DFT results

Formula & Space group & Case & Method & Result \\
\hline
IrCuF$_8$ & Imm2, #44 & uniaxial strain ∥ [100]: -1.5% & GGA-PBEsol & unit-cell edge length a 6.304 Å; b-axis lattice constant 7.460 Å; length of lattice vector c 5.624 Å; calculated density 5.120 g cm⁻³; average nearest-neighbour interatomic distance 1.839 Å; shortest Ir nearest-neighbour distance 1.860 Å \\
HfWS$_8$ & P422, #89 & - & GGA-PBE & E$_{form}$ -0.5 eV/atom \\
SnS & Imm2, #44 & (010)-plane biaxial strain: +2.4% & rev-vdW-DF2 & average in-plane stress (tensile positive) 2.004 GPa \\
ordered MoS$_{1.75}$Se$_{0.25}$ & P3m1, #156 & - & MACE-MPA-0+D3(BJ) (machine-learned potential) & bulk modulus B$_0$ 80 GPa \\